Simulation summary

* Ni3Ag (Pm-3m): PET-OMat-S (machine-learned potential) shear modulus (Hill average) 66.87 GPa, Young's modulus (Hill average) 176.8 GPa, elastic constant C11 217.2 GPa, elastic constant C12 140.3 GPa, elastic constant C44 96.80 GPa, Poisson's ratio (Hill average) 0.322
* rhombohedral ZnCd4STe4 (R3m): OFR2 hole mass (harmonic mean over directions) 0.206 m_e
* orthorhombic Al3PtMn2 (Pmmm), ↑↑ spin arrangement: HSE06 hybrid DFT calculated band gap 0.0 eV
* tetragonal AlHg2LiSe4 (I-4): HSE06 hybrid DFT volume 26 Å³ per atom
* monoclinic ordered Ta1.5Nb0.5O5 (Cm), P = 8 GPa: G0W0+BSE binding energy of the lowest direct exciton 0.709 eV, refractive index at 589 nm with excitons 2.335
* tetragonal CrCa2O3Cl (P4/nmm): r2SCAN+rVV10 elastic constant C33 91.12 GPa, elastic constant C44 50.49 GPa, largest spin moment on one atom 2.411 μB, orbital moment of the most magnetic element -0.020 μB, Poisson's ratio (Hill average) 0.227
* tetragonal Ta2Si (I4/mcm), uniaxial strain ε = +1.6% along [110]: DFT (PBEsol) volume 16 Å³ per atom
* tetragonal AgRuW2 (P4/mmm): DFT-LDA calculated band gap 0.0 eV
* rock-salt SrO (Fm-3m), +1% biaxial strain in the (110) plane: r2SCAN meta-GGA hole mass (harmonic mean over directions) 1.004 m_e, energy relative to the unstrained cell 1.860 meV/atom, mean in-plane stress, positive in tension 1.862 GPa
* tetragonal CuFeAg2P2O8 (P-4), uniaxial strain ε = +1.5% along [001]: HSE06 hybrid DFT (remark: doubtful: it relaxed to a cell whose proportions differ from the given one's by over 8%) volume 14 Å³ per atom
* monoclinic InScY6N8 (C2/m), +2% (001) biaxial strain, out-of-plane dimension fixed: DFT (PBEsol) calculated smallest direct gap 0.666 eV
* tetragonal Ni8Zr (I4/mmm): PBEsol+DMFT largest lasting moment of a d shell in the paramagnet 0.206 μB, largest instantaneous moment of a d shell 1.028 μB, mass enhancement of the quasiparticles 1.870
* monoclinic ordered Zr0.5Ti0.5Se2 (P2/m), uniaxial strain ε = -2% along [010]: r2SCAN+D3(BJ) longest distance from Se to its first shell of neighbours 2.672 Å, mean transverse strain 0.400 %
* orthorhombic NbW5Ta6 (Immm), -1.5% biaxial strain parallel to (001): HISS calculated band gap 0.0 eV
* PtCu6In (P-6m2), at 7.5 GPa: BEEF-vdW density of states within about 0.2 eV of the Fermi level 0.336 states/eV per atom
* TaV2S3Se3 (Cm): PBEsol+DMFT largest lasting moment of a d shell in the paramagnet 0.692 μB, largest instantaneous moment of a d shell 1.897 μB, mass enhancement of the quasiparticles 1.593